Relaxed structures from a DFT study of the reaction O-H* + O-B(OH)2* → (O)2B(OH)* + H2O (condensation; following O-H* + BCl3 → O-BCl2* + HCl and then O-BCl2* + H2O → O-BCl(OH)* + HCl and then O-BCl(OH)* + H2O → O-B(OH)2* + HCl; the grafted B is bonded to one O of the surface) on hydroxylated α-Al2O3(0001), with 15.3 bridging OH per nm²

They can include metastable forms, forms that only their symmetry keeps from distorting, and reference structures, such as a clean host or a free molecule. Many lattices were held, and may come from another functional. Learned potentials proposed many of the starting structures, and made any amorphous part.

A slab (49 Al, 1 B, 22 H and 86 O atoms), relaxed in r2SCAN+rVV10 with the first 35 atoms held:
158
Lattice="12.5758 0 0 -6.2879 10.891 0 0 0 22.5" pbc="T T F"
Al 0.001 0 6
Al 8.085 1.556 6
Al 3.594 3.112 6
Al -0.897 4.668 6
Al 7.187 6.224 6
Al 2.696 7.78 6
Al -1.796 9.335 6
O 11.002 0.59 6.137
O 1.299 1.069 6.137
O 3.871 1.453 6.137
O 6.511 2.146 6.137
O 9.383 2.625 6.137
O -0.621 3.009 6.137
O 2.019 3.702 6.137
O 4.892 4.181 6.137
O 7.464 4.565 6.137
O -2.472 5.258 6.137
O 0.401 5.737 6.137
O 2.972 6.121 6.137
O 5.612 6.814 6.137
O -4.091 7.293 6.137
O -1.519 7.677 6.137
O 1.121 8.369 6.137
O 3.994 8.848 6.137
O 6.565 9.233 6.137
O -3.37 9.925 6.137
O -0.498 10.404 6.137
O 2.074 10.788 6.137
Al 5.39 1.038 7.002
Al 0.899 2.594 7.002
Al 8.984 4.149 7.002
Al 4.492 5.705 7.002
Al 0.001 7.261 7.002
Al -4.49 8.817 7.002
Al 3.594 10.373 7.002
Al 2.695 0.52 7.278
Al 10.78 2.076 7.279
Al 6.288 3.632 7.278
Al 1.797 5.186 7.28
Al -2.694 6.742 7.279
Al 5.391 8.299 7.279
Al 0.898 9.855 7.277
O 4.277 0.065 8.278
O 6.789 0.558 8.277
O 9.598 0.931 8.277
O -0.215 1.622 8.277
O 2.297 2.114 8.274
O 5.107 2.487 8.276
O 7.869 3.178 8.278
O 10.38 3.671 8.274
O 0.616 4.045 8.277
O 3.376 4.737 8.281
O 5.888 5.227 8.274
O 8.699 5.6 8.276
O -1.111 6.29 8.281
O 1.398 6.784 8.279
O 4.206 7.154 8.282
O 6.97 7.846 8.278
O -3.093 8.337 8.276
O -0.28 8.711 8.279
O 2.478 9.403 8.279
O 4.991 9.895 8.277
O -4.773 10.266 8.276
Al 0.003 0.001 9.15
Al 8.086 1.556 9.148
Al 3.593 3.11 9.149
Al 7.185 6.221 9.149
Al 2.694 7.781 9.143
Al -1.795 9.332 9.146
Al -0.896 4.665 9.152
Al 5.388 1.039 9.605
Al 0.898 2.596 9.609
Al 8.981 4.151 9.606
Al 4.483 5.703 9.613
Al 0 7.258 9.61
Al -4.494 8.818 9.606
Al 3.595 10.375 9.604
O 8.363 0.12 10.462
O 11.187 0.479 10.463
O 1.113 0.962 10.459
O 3.871 1.673 10.458
O 6.698 2.031 10.462
O 9.197 2.52 10.461
O -0.625 3.235 10.452
O 2.207 3.585 10.46
O 4.71 4.071 10.455
O 7.461 4.788 10.458
O -2.286 5.145 10.459
O 0.221 5.639 10.475
O 2.954 6.342 10.479
O 5.796 6.7 10.462
O 8.295 7.186 10.458
O -1.519 7.901 10.461
O 1.306 8.262 10.473
O 3.808 8.74 10.457
O 6.564 9.459 10.458
O -3.184 9.812 10.461
O -0.683 10.298 10.462
Al 2.697 0.516 11.386
Al 10.784 2.079 11.383
Al 6.29 3.628 11.382
Al 1.796 5.163 11.424
Al -2.702 6.737 11.376
Al 5.401 8.301 11.385
Al 0.896 9.859 11.374
Al 12.557 0.027 11.718
Al 8.067 1.58 11.714
Al 3.577 3.125 11.712
Al -0.913 4.69 11.72
Al 7.16 6.242 11.717
Al 2.693 7.785 11.695
Al -1.819 9.352 11.711
O 4.231 7.331 12.546
O 6.941 0.439 12.597
H 4.815 0.607 12.643
O 9.605 1.1 12.564
O -0.422 1.549 12.619
O 2.447 1.995 12.593
H 0.325 2.174 12.644
O 5.118 2.648 12.56
O 7.663 3.096 12.622
O -2.044 3.559 12.604
H 8.417 3.713 12.644
O 0.617 4.218 12.559
O 3.18 4.638 12.607
O 6.039 5.107 12.604
H 3.92 5.267 12.649
O 8.702 5.764 12.557
O -1.338 6.218 12.613
H -0.623 6.875 12.61
O 6.767 7.767 12.62
O -2.947 8.224 12.597
H 7.525 8.378 12.643
O -0.271 8.88 12.579
O 2.306 9.334 12.61
O 5.139 9.785 12.598
H 3.066 9.95 12.613
O -4.768 10.434 12.561
O -2.216 10.87 12.623
O 1.604 6.686 12.684
H 7.311 0.195 13.449
H 2.812 1.739 13.444
H -1.637 3.286 13.431
H 6.436 4.823 13.432
H -2.571 7.938 13.434
H 5.512 9.496 13.436
H 9.773 1.379 13.466
H 5.268 2.926 13.464
H 0.774 4.478 13.48
H 8.882 6.008 13.465
H 4.391 7.502 13.475
H -0.18 9.193 13.481
H -4.598 10.69 13.468
B 1.523 6.756 14.039
H 2.056 8.601 14.108
O 1.823 7.887 14.75
O 1.099 5.654 14.763
H 1.069 5.849 15.703

A slab (49 Al, 1 B, 22 H and 86 O atoms), relaxed in r2SCAN+rVV10 with the first 35 atoms held:
158
Lattice="12.5758 0 0 -6.2879 10.891 0 0 0 22.5" pbc="T T F"
Al 0.001 0 6
Al 8.085 1.556 6
Al 3.594 3.112 6
Al -0.897 4.668 6
Al 7.187 6.224 6
Al 2.696 7.78 6
Al -1.796 9.335 6
O 11.002 0.59 6.137
O 1.299 1.069 6.137
O 3.871 1.453 6.137
O 6.511 2.146 6.137
O 9.383 2.625 6.137
O -0.621 3.009 6.137
O 2.019 3.702 6.137
O 4.892 4.181 6.137
O 7.464 4.565 6.137
O -2.472 5.258 6.137
O 0.401 5.737 6.137
O 2.972 6.121 6.137
O 5.612 6.814 6.137
O -4.091 7.293 6.137
O -1.519 7.677 6.137
O 1.121 8.369 6.137
O 3.994 8.848 6.137
O 6.565 9.233 6.137
O -3.37 9.925 6.137
O -0.498 10.404 6.137
O 2.074 10.788 6.137
Al 5.39 1.038 7.002
Al 0.899 2.594 7.002
Al 8.984 4.149 7.002
Al 4.492 5.705 7.002
Al 0.001 7.261 7.002
Al -4.49 8.817 7.002
Al 3.594 10.373 7.002
Al 2.696 0.518 7.279
Al 10.78 2.074 7.279
Al 6.29 3.631 7.278
Al 1.797 5.188 7.278
Al -2.694 6.743 7.279
Al 5.391 8.299 7.279
Al 0.898 9.855 7.278
O 4.276 0.066 8.279
O 6.788 0.559 8.276
O 9.599 0.933 8.277
O -0.214 1.624 8.279
O 2.297 2.117 8.277
O 5.108 2.488 8.276
O 7.87 3.178 8.278
O 10.381 3.67 8.275
O 0.618 4.045 8.28
O 3.376 4.736 8.283
O 5.888 5.227 8.276
O 8.7 5.599 8.277
O -1.111 6.288 8.278
O 1.4 6.781 8.277
O 4.205 7.153 8.282
O 6.969 7.846 8.278
O -3.095 8.338 8.275
O -0.283 8.71 8.276
O 2.481 9.404 8.276
O 4.992 9.895 8.276
O -4.774 10.268 8.277
Al 0.002 0 9.149
Al 3.597 3.11 9.144
Al -0.897 4.665 9.148
Al 7.186 6.222 9.148
Al 2.692 7.784 9.148
Al 8.087 1.554 9.152
Al -1.796 9.331 9.153
Al 5.391 1.032 9.607
Al 0.898 2.595 9.608
Al 8.981 4.148 9.605
Al 4.487 5.707 9.607
Al -0.002 7.265 9.608
Al -4.493 8.819 9.606
Al 3.592 10.376 9.608
O -1.53 7.895 10.449
O 8.361 0.124 10.457
O 11.189 0.48 10.463
O 1.114 0.966 10.463
O 3.869 1.675 10.456
O 6.698 2.033 10.46
O 9.198 2.521 10.464
O -0.621 3.236 10.458
O 2.208 3.59 10.47
O 4.706 4.074 10.46
O 7.461 4.789 10.457
O -2.286 5.143 10.459
O 0.22 5.637 10.472
O 2.963 6.342 10.483
O 5.796 6.7 10.462
O 8.293 7.186 10.459
O 1.315 8.259 10.452
O 3.812 8.741 10.456
O 6.565 9.459 10.458
O -3.186 9.81 10.464
O -0.687 10.293 10.461
Al 2.697 0.512 11.382
Al 10.782 2.077 11.384
Al 6.296 3.626 11.379
Al 1.799 5.183 11.389
Al -2.703 6.739 11.373
Al 5.396 8.3 11.383
Al 0.898 9.854 11.387
Al 12.555 0.022 11.718
Al 8.065 1.572 11.723
Al 3.584 3.111 11.704
Al -0.918 4.69 11.714
Al 7.162 6.243 11.715
Al 2.683 7.809 11.712
Al -1.814 9.352 11.727
O -0.267 8.884 12.528
O 6.931 0.446 12.591
H 4.834 0.583 12.645
O 9.61 1.103 12.561
O -0.42 1.545 12.622
O 2.453 2.005 12.61
H 0.341 2.152 12.639
O 5.122 2.651 12.555
O 7.663 3.099 12.621
O -2.036 3.56 12.608
H 8.417 3.715 12.643
O 0.629 4.231 12.56
O 3.211 4.65 12.615
O 6.036 5.109 12.6
H 3.969 5.268 12.596
O 8.703 5.764 12.557
O -1.329 6.217 12.61
H -0.621 6.883 12.578
O 4.222 7.323 12.553
O 6.765 7.765 12.62
O -2.943 8.218 12.603
H 7.522 8.378 12.643
O 2.278 9.326 12.607
O 5.142 9.779 12.601
H 3.028 9.946 12.64
O -4.767 10.438 12.562
O -2.224 10.878 12.619
O 1.578 6.693 12.662
H 7.251 0.131 13.44
H 2.86 1.699 13.427
H -1.641 3.269 13.434
H 6.428 4.824 13.43
H -2.558 7.939 13.438
H 0 8.789 13.449
H 5.524 9.494 13.435
H 9.772 1.346 13.473
H 5.301 2.886 13.465
H 0.776 4.404 13.494
H 8.876 6.023 13.462
H 4.389 7.546 13.47
H -4.598 10.688 13.471
B 1.485 6.613 14.016
H 2.569 5.045 14.105
O 2.005 5.568 14.735
O 0.803 7.595 14.714
H 0.815 7.409 15.657

A slab (49 Al, 1 B, 22 H and 86 O atoms), relaxed in r2SCAN+rVV10 with the first 35 atoms held:
158
Lattice="12.5758 0 0 -6.2879 10.891 0 0 0 22.5" pbc="T T F"
Al 0.001 0 6
Al 8.085 1.556 6
Al 3.594 3.112 6
Al -0.897 4.668 6
Al 7.187 6.224 6
Al 2.696 7.78 6
Al -1.796 9.335 6
O 11.002 0.59 6.137
O 1.299 1.069 6.137
O 3.871 1.453 6.137
O 6.511 2.146 6.137
O 9.383 2.625 6.137
O -0.621 3.009 6.137
O 2.019 3.702 6.137
O 4.892 4.181 6.137
O 7.464 4.565 6.137
O -2.472 5.258 6.137
O 0.401 5.737 6.137
O 2.972 6.121 6.137
O 5.612 6.814 6.137
O -4.091 7.293 6.137
O -1.519 7.677 6.137
O 1.121 8.369 6.137
O 3.994 8.848 6.137
O 6.565 9.233 6.137
O -3.37 9.925 6.137
O -0.498 10.404 6.137
O 2.074 10.788 6.137
Al 5.39 1.038 7.002
Al 0.899 2.594 7.002
Al 8.984 4.149 7.002
Al 4.492 5.705 7.002
Al 0.001 7.261 7.002
Al -4.49 8.817 7.002
Al 3.594 10.373 7.002
Al 2.695 0.519 7.279
Al 10.78 2.074 7.279
Al 6.289 3.631 7.278
Al 1.798 5.187 7.279
Al -2.694 6.742 7.278
Al 5.391 8.299 7.28
Al 0.899 9.855 7.277
O 4.278 0.067 8.279
O 6.788 0.56 8.277
O 9.599 0.932 8.277
O -0.214 1.622 8.279
O 2.297 2.114 8.277
O 5.107 2.488 8.278
O 7.869 3.178 8.278
O 10.381 3.671 8.274
O 0.617 4.045 8.278
O 3.376 4.734 8.281
O 5.887 5.225 8.276
O 8.699 5.599 8.275
O -1.111 6.29 8.279
O 1.399 6.783 8.277
O 4.205 7.151 8.281
O 6.97 7.846 8.277
O -3.092 8.339 8.274
O -0.28 8.711 8.278
O 2.478 9.403 8.276
O 4.991 9.895 8.276
O -4.773 10.268 8.278
Al 8.087 1.557 9.15
Al 3.594 3.11 9.148
Al -0.896 4.665 9.147
Al 7.184 6.222 9.146
Al 2.694 7.782 9.145
Al -1.794 9.333 9.146
Al -6.286 10.889 9.156
Al 5.392 1.039 9.607
Al 0.896 2.591 9.609
Al 8.98 4.151 9.604
Al 4.486 5.705 9.613
Al 0.004 7.262 9.607
Al -4.495 8.821 9.606
Al 3.595 10.374 9.606
O 8.306 7.186 10.449
O 3.807 8.739 10.45
O 8.363 0.122 10.46
O 11.187 0.479 10.464
O 1.112 0.965 10.467
O 3.873 1.673 10.462
O 6.696 2.038 10.465
O 9.196 2.521 10.461
O -0.625 3.235 10.454
O 2.205 3.583 10.468
O 4.698 4.075 10.468
O 7.464 4.791 10.457
O -2.285 5.147 10.457
O 0.218 5.638 10.471
O 2.951 6.326 10.472
O 5.801 6.7 10.459
O -1.516 7.902 10.457
O 1.313 8.255 10.471
O 6.564 9.46 10.459
O -3.182 9.813 10.461
O -0.679 10.297 10.462
Al 2.694 0.513 11.383
Al 10.782 2.074 11.383
Al 6.29 3.643 11.39
Al 1.786 5.166 11.4
Al -2.695 6.743 11.372
Al 5.398 8.296 11.405
Al 0.907 9.852 11.374
Al 12.551 0.014 11.732
Al 8.062 1.584 11.717
Al 3.586 3.117 11.711
Al -0.927 4.688 11.711
Al 7.184 6.255 11.708
Al 2.724 7.774 11.698
Al -1.813 9.355 11.71
O 6.939 0.437 12.595
H 4.835 0.596 12.636
O 9.601 1.105 12.564
O -0.427 1.544 12.624
O 2.467 1.991 12.622
O 5.125 2.658 12.569
O 7.657 3.104 12.625
O -2.048 3.558 12.603
O 0.598 4.229 12.572
O 3.19 4.647 12.597
O 6.042 5.142 12.591
O 8.717 5.766 12.553
O -1.325 6.221 12.612
H -0.613 6.882 12.591
O 4.241 7.382 12.592
O 6.796 7.777 12.6
O -2.937 8.226 12.595
H 7.544 8.398 12.622
O -0.266 8.871 12.566
O 2.307 9.323 12.606
O 5.118 9.779 12.583
H 3.078 9.925 12.626
O -4.763 10.437 12.559
O -2.209 10.873 12.622
H 0.325 2.162 12.654
H 8.412 3.719 12.653
H 4.442 6.436 12.689
O 1.619 6.677 12.681
H 2.89 1.655 13.418
H -1.639 3.273 13.425
H -2.562 7.941 13.433
H 5.366 9.413 13.436
H 7.298 0.193 13.452
H 9.771 1.369 13.468
H 5.306 2.928 13.469
H 0.688 4.524 13.488
H 2.834 4.561 13.486
H 6.392 4.897 13.452
H 8.88 6.029 13.46
H -0.157 9.126 13.485
H -4.607 10.663 13.477
B 1.575 6.763 14.033
H 1.945 8.629 14.097
O 1.669 7.923 14.736
O 1.409 5.584 14.765
H 1.369 5.77 15.707

A slab (49 Al, 1 B, 22 H and 86 O atoms), relaxed in r2SCAN+rVV10 with the first 35 atoms held:
158
Lattice="12.5758 0 0 -6.2879 10.891 0 0 0 22.5" pbc="T T F"
Al 0.001 0 6
Al 8.085 1.556 6
Al 3.594 3.112 6
Al -0.897 4.668 6
Al 7.187 6.224 6
Al 2.696 7.78 6
Al -1.796 9.335 6
O 11.002 0.59 6.137
O 1.299 1.069 6.137
O 3.871 1.453 6.137
O 6.511 2.146 6.137
O 9.383 2.625 6.137
O -0.621 3.009 6.137
O 2.019 3.702 6.137
O 4.892 4.181 6.137
O 7.464 4.565 6.137
O -2.472 5.258 6.137
O 0.401 5.737 6.137
O 2.972 6.121 6.137
O 5.612 6.814 6.137
O -4.091 7.293 6.137
O -1.519 7.677 6.137
O 1.121 8.369 6.137
O 3.994 8.848 6.137
O 6.565 9.233 6.137
O -3.37 9.925 6.137
O -0.498 10.404 6.137
O 2.074 10.788 6.137
Al 5.39 1.038 7.002
Al 0.899 2.594 7.002
Al 8.984 4.149 7.002
Al 4.492 5.705 7.002
Al 0.001 7.261 7.002
Al -4.49 8.817 7.002
Al 3.594 10.373 7.002
Al 2.695 0.519 7.279
Al 10.78 2.074 7.279
Al 6.289 3.631 7.279
Al 1.797 5.187 7.279
Al -2.695 6.742 7.278
Al 5.39 8.3 7.281
Al 0.899 9.855 7.278
O 4.278 0.067 8.279
O 6.788 0.561 8.276
O 9.599 0.932 8.276
O -0.214 1.622 8.279
O 2.296 2.116 8.277
O 5.107 2.49 8.278
O 7.868 3.178 8.278
O 10.381 3.67 8.272
O 0.617 4.044 8.278
O 3.375 4.734 8.284
O 5.885 5.225 8.278
O 8.698 5.599 8.273
O -1.111 6.29 8.278
O 1.4 6.781 8.279
O 4.203 7.15 8.283
O 6.97 7.847 8.276
O -3.091 8.34 8.273
O -0.279 8.711 8.277
O 2.478 9.402 8.277
O 4.991 9.895 8.275
O -4.773 10.268 8.276
Al 3.593 3.11 9.145
Al -0.898 4.665 9.144
Al 7.184 6.223 9.145
Al 2.693 7.783 9.149
Al -1.792 9.334 9.147
Al 8.089 1.555 9.151
Al -6.286 10.89 9.154
Al 5.395 1.037 9.607
Al 0.894 2.593 9.609
Al 8.978 4.15 9.604
Al 4.483 5.707 9.614
Al 0.002 7.26 9.607
Al -4.492 8.821 9.604
Al 3.594 10.374 9.608
O -2.288 5.147 10.448
O 8.305 7.187 10.446
O 3.811 8.735 10.45
O 8.361 0.124 10.455
O 11.189 0.48 10.463
O 1.115 0.966 10.466
O 3.872 1.674 10.458
O 6.694 2.038 10.466
O 9.195 2.521 10.46
O -0.625 3.234 10.456
O 2.199 3.584 10.476
O 4.695 4.077 10.472
O 7.46 4.793 10.455
O 0.217 5.636 10.47
O 2.956 6.322 10.491
O 5.797 6.704 10.462
O -1.516 7.903 10.455
O 1.311 8.246 10.468
O 6.568 9.463 10.455
O -3.18 9.814 10.46
O -0.676 10.297 10.464
Al 2.697 0.512 11.38
Al 10.778 2.073 11.385
Al 6.292 3.643 11.389
Al 1.777 5.169 11.408
Al -2.693 6.744 11.371
Al 5.405 8.307 11.395
Al 0.916 9.846 11.382
Al 12.555 0.022 11.728
Al 8.059 1.581 11.719
Al 3.591 3.114 11.703
Al -0.934 4.686 11.704
Al 7.184 6.257 11.707
Al 2.709 7.785 11.707
Al -1.808 9.352 11.713
O 8.715 5.764 12.547
O 6.949 0.432 12.61
H 4.84 0.593 12.637
O 9.601 1.104 12.559
O -0.427 1.546 12.625
O 2.474 1.991 12.627
O 5.128 2.657 12.563
O 7.655 3.107 12.621
O 10.519 3.557 12.595
H 8.413 3.72 12.648
O 0.585 4.247 12.599
O 3.173 4.625 12.632
O 6.033 5.148 12.586
O -1.339 6.213 12.6
H -0.611 6.854 12.643
O 4.251 7.383 12.603
O 6.796 7.78 12.598
O -2.94 8.227 12.593
H 7.55 8.394 12.622
O -0.268 8.869 12.574
O 2.293 9.314 12.593
O 5.129 9.782 12.584
H 3.05 9.926 12.629
O -4.761 10.441 12.558
O -2.207 10.874 12.621
H 0.319 2.169 12.667
H 4.467 6.435 12.672
O 1.627 6.68 12.705
H 7.364 0.15 13.431
H 2.909 1.639 13.41
H -1.663 3.288 13.43
H -2.565 7.94 13.43
H 5.419 9.43 13.43
H 9.78 1.343 13.469
H 5.318 2.906 13.467
H 2.744 4.373 13.454
H 0.567 4.643 13.486
H 6.371 4.903 13.451
H 8.897 6.003 13.457
H -0.135 9.19 13.468
H -4.604 10.668 13.475
B 1.748 6.639 14.059
H 3.419 7.576 14.211
O 0.823 5.87 14.767
O 2.714 7.241 14.804
H 1.044 5.865 15.703

A slab (49 Al, 1 B, 22 H and 86 O atoms), relaxed in r2SCAN+rVV10 with the first 35 atoms held:
158
Lattice="12.5758 0 0 -6.2879 10.891 0 0 0 22.5" pbc="T T F"
Al 0.001 0 6
Al 8.085 1.556 6
Al 3.594 3.112 6
Al -0.897 4.668 6
Al 7.187 6.224 6
Al 2.696 7.78 6
Al -1.796 9.335 6
O 11.002 0.59 6.137
O 1.299 1.069 6.137
O 3.871 1.453 6.137
O 6.511 2.146 6.137
O 9.383 2.625 6.137
O -0.621 3.009 6.137
O 2.019 3.702 6.137
O 4.892 4.181 6.137
O 7.464 4.565 6.137
O -2.472 5.258 6.137
O 0.401 5.737 6.137
O 2.972 6.121 6.137
O 5.612 6.814 6.137
O -4.091 7.293 6.137
O -1.519 7.677 6.137
O 1.121 8.369 6.137
O 3.994 8.848 6.137
O 6.565 9.233 6.137
O -3.37 9.925 6.137
O -0.498 10.404 6.137
O 2.074 10.788 6.137
Al 5.39 1.038 7.002
Al 0.899 2.594 7.002
Al 8.984 4.149 7.002
Al 4.492 5.705 7.002
Al 0.001 7.261 7.002
Al -4.49 8.817 7.002
Al 3.594 10.373 7.002
Al 2.696 0.519 7.281
Al 10.777 2.072 7.277
Al 6.288 3.629 7.28
Al 1.8 5.189 7.279
Al -2.694 6.744 7.277
Al 5.39 8.299 7.277
Al 0.9 9.855 7.281
O 4.276 0.072 8.287
O 6.783 0.561 8.279
O 9.597 0.931 8.278
O -0.215 1.62 8.277
O 2.293 2.116 8.288
O 5.103 2.49 8.287
O 7.866 3.176 8.281
O 10.378 3.667 8.272
O 0.614 4.043 8.28
O 3.377 4.726 8.281
O 5.89 5.22 8.274
O 8.7 5.596 8.273
O -1.114 6.291 8.276
O 1.397 6.783 8.278
O 4.21 7.153 8.27
O 6.979 7.848 8.27
O -3.087 8.343 8.273
O -0.279 8.712 8.282
O 2.474 9.401 8.278
O 4.991 9.896 8.27
O -4.77 10.272 8.277
Al -0.904 4.666 9.134
Al 7.191 6.223 9.139
Al 6.287 10.887 9.147
Al 8.081 1.55 9.155
Al 3.594 3.109 9.17
Al 2.701 7.782 9.163
Al -1.789 9.337 9.157
Al 5.382 1.042 9.621
Al 0.888 2.587 9.597
Al 8.971 4.142 9.606
Al 4.498 5.709 9.595
Al 0.002 7.267 9.607
Al -4.478 8.82 9.6
Al 3.583 10.369 9.608
O -0.639 3.211 10.45
O -2.289 5.143 10.449
O 2.975 6.335 10.432
O 5.823 6.706 10.426
O 8.325 7.186 10.445
O 3.804 8.741 10.439
O 6.571 9.46 10.437
O 8.351 0.12 10.458
O 11.186 0.47 10.464
O 1.1 0.97 10.478
O 3.862 1.699 10.486
O 6.68 2.041 10.478
O 9.185 2.514 10.463
O 2.185 3.6 10.485
O 4.684 4.093 10.488
O 7.461 4.788 10.461
O 0.205 5.632 10.463
O -1.515 7.904 10.459
O 1.313 8.225 10.491
O -3.176 9.818 10.466
O -0.678 10.297 10.475
Al 1.793 5.228 11.335
Al 5.409 8.299 11.346
Al 2.697 0.529 11.373
Al 10.764 2.051 11.385
Al 6.279 3.643 11.404
Al -2.671 6.747 11.381
Al 0.923 9.833 11.397
Al 8.043 1.577 11.728
Al -0.954 4.661 11.685
Al 7.205 6.255 11.695
Al -1.8 9.368 11.731
Al 6.251 10.864 11.721
Al 3.562 3.219 11.772
Al 2.708 7.754 11.763
H 0.991 3.314 12.422
H 4.585 6.41 12.507
O 4.32 7.349 12.505
O -4.758 10.454 12.539
O 4.055 0.01 12.626
O 6.933 0.429 12.608
O 9.587 1.092 12.554
O 2.379 2.046 12.612
O 5.083 2.698 12.605
O 7.634 3.103 12.629
O 10.511 3.533 12.582
O 0.565 4.174 12.557
O 6.015 5.173 12.555
O 8.732 5.766 12.551
O -1.296 6.178 12.611
O 6.818 7.781 12.576
O -2.916 8.223 12.613
H 7.583 8.38 12.589
O -0.259 8.856 12.561
O 2.291 9.295 12.617
O 5.119 9.74 12.566
H 4.814 0.619 12.66
O -0.483 1.451 12.68
H 8.383 3.724 12.663
O 3.061 4.671 12.7
O 1.766 6.537 12.739
H -0.542 6.791 12.663
H 3.058 9.895 12.651
H 0.355 1.886 12.862
H -1.713 3.3 13.444
H -2.523 7.933 13.442
H 5.397 9.361 13.404
H 7.307 0.155 13.451
H 9.784 1.289 13.469
H 2.745 1.745 13.451
H 5.277 2.962 13.505
H 6.19 5.008 13.484
H 8.878 6.018 13.463
H -0.033 9.009 13.48
H -4.538 10.491 13.469
B 2.558 5.685 13.634
H 0.901 4.507 13.877
H 3.981 6.874 14.254
O 1.429 5.02 14.614
O 3.426 6.178 14.629
H 1.877 4.431 15.232

A slab (49 Al, 1 B, 20 H and 85 O atoms), relaxed in r2SCAN+rVV10 with the first 35 atoms held:
155
Lattice="12.5758 0 0 -6.2879 10.891 0 0 0 22.5" pbc="T T F"
Al 0.001 0 6
Al 8.085 1.556 6
Al 3.594 3.112 6
Al -0.897 4.668 6
Al 7.187 6.224 6
Al 2.696 7.78 6
Al -1.796 9.335 6
O 11.002 0.59 6.137
O 1.299 1.069 6.137
O 3.871 1.453 6.137
O 6.511 2.146 6.137
O 9.383 2.625 6.137
O -0.621 3.009 6.137
O 2.019 3.702 6.137
O 4.892 4.181 6.137
O 7.464 4.565 6.137
O -2.472 5.258 6.137
O 0.401 5.737 6.137
O 2.972 6.121 6.137
O 5.612 6.814 6.137
O -4.091 7.293 6.137
O -1.519 7.677 6.137
O 1.121 8.369 6.137
O 3.994 8.848 6.137
O 6.565 9.233 6.137
O -3.37 9.925 6.137
O -0.498 10.404 6.137
O 2.074 10.788 6.137
Al 5.39 1.038 7.002
Al 0.899 2.594 7.002
Al 8.984 4.149 7.002
Al 4.492 5.705 7.002
Al 0.001 7.261 7.002
Al -4.49 8.817 7.002
Al 3.594 10.373 7.002
Al 2.695 0.519 7.28
Al 10.778 2.073 7.278
Al 6.289 3.63 7.279
Al 1.799 5.187 7.277
Al -2.695 6.744 7.277
Al 5.39 8.299 7.279
Al 0.9 9.855 7.28
O 4.279 0.07 8.283
O 6.788 0.56 8.28
O 9.597 0.931 8.277
O -0.215 1.621 8.279
O 2.296 2.114 8.279
O 5.109 2.489 8.281
O 7.867 3.177 8.281
O 10.376 3.669 8.272
O 0.615 4.045 8.279
O 3.378 4.728 8.279
O 5.889 5.224 8.277
O 8.698 5.598 8.274
O -1.116 6.291 8.275
O 1.397 6.783 8.277
O 4.209 7.152 8.275
O 6.973 7.849 8.274
O -3.089 8.343 8.274
O -0.278 8.712 8.282
O 2.475 9.399 8.282
O 4.99 9.894 8.275
O -4.772 10.27 8.276
Al -0.907 4.664 9.137
Al 7.187 6.228 9.142
Al 8.086 1.553 9.155
Al 3.598 3.104 9.155
Al 2.699 7.777 9.157
Al -1.793 9.338 9.152
Al 6.288 10.887 9.155
Al 5.391 1.038 9.617
Al 0.886 2.582 9.602
Al 8.97 4.148 9.606
Al 4.498 5.707 9.604
Al -0.002 7.271 9.599
Al -4.486 8.828 9.604
Al 3.591 10.369 9.612
O -0.634 3.235 10.449
O 0.196 5.639 10.45
O 2.963 6.321 10.44
O 5.81 6.71 10.448
O 8.314 7.191 10.444
O 8.36 0.118 10.463
O 11.188 0.479 10.462
O 1.114 0.968 10.467
O 3.874 1.687 10.471
O 6.688 2.038 10.477
O 9.188 2.519 10.462
O 2.198 3.583 10.463
O 4.689 4.086 10.483
O 7.458 4.794 10.463
O -2.295 5.149 10.454
O -1.516 7.904 10.457
O 1.314 8.22 10.494
O 3.806 8.734 10.453
O 6.571 9.468 10.451
O -3.175 9.819 10.465
O -0.669 10.293 10.47
Al 1.755 5.166 11.288
Al 2.704 0.526 11.392
Al 10.771 2.067 11.382
Al 6.282 3.647 11.401
Al -2.689 6.752 11.375
Al 5.407 8.318 11.382
Al 0.927 9.83 11.394
Al 12.557 0.024 11.733
Al 8.051 1.579 11.726
Al 3.567 3.161 11.742
Al -0.955 4.683 11.702
Al 7.194 6.266 11.699
Al 2.726 7.751 11.739
Al -1.8 9.361 11.719
O 0.575 4.213 12.545
O 6.947 0.421 12.613
O 9.595 1.104 12.562
O -0.432 1.551 12.622
O 2.45 2.008 12.607
H 0.317 2.173 12.647
O 5.103 2.699 12.591
O 7.643 3.109 12.626
O 10.507 3.554 12.597
O 6.021 5.177 12.586
O 8.719 5.772 12.553
O -1.32 6.211 12.614
H -0.593 6.857 12.643
O 4.296 7.369 12.575
O 6.809 7.79 12.585
O -2.932 8.229 12.596
H 7.559 8.407 12.611
O -0.259 8.843 12.568
O 2.289 9.277 12.623
O 5.127 9.787 12.578
O -4.758 10.447 12.559
O -2.206 10.878 12.628
H 4.836 0.602 12.658
H 8.401 3.719 12.659
O 3.117 4.663 12.654
O 1.783 6.515 12.732
H 4.671 6.473 12.655
H 3.06 9.872 12.664
H 7.347 0.153 13.445
H 2.823 1.73 13.448
H -1.667 3.268 13.423
H 0.641 4.527 13.45
B 2.653 5.673 13.423
H -2.56 7.948 13.437
H 5.387 9.409 13.423
H 9.776 1.345 13.471
H 5.266 2.965 13.497
H 6.319 4.954 13.472
H 8.874 6.035 13.461
H -0.091 9.111 13.473
H -4.595 10.659 13.479
O 2.907 5.754 14.763
H 2.579 6.587 15.116
